Calculated properties

DFT (r2SCAN) run on Ti4PbC2Se in #187 finished: calculated band gap Eg = 0.00 eV